Crystal  Space group  Functional  Calculated band gap [eV]
monoclinic Ca₆S₅Se  C2/m, no. 12  HSE  3.31